Simulation summary

Task: estimate the r2SCAN meta-GGA result for silicon(IV) oxide (P3₁21, No. 152) (α-quartz phase, tensile loading in the [101̄0] direction, remaining stresses relaxed to zero) (remark: past the peak, where the crystal may have given way).
Answer: Si-O bond length (most elongated bond of this type) under a tensile strain of 45% 1.986 angstrom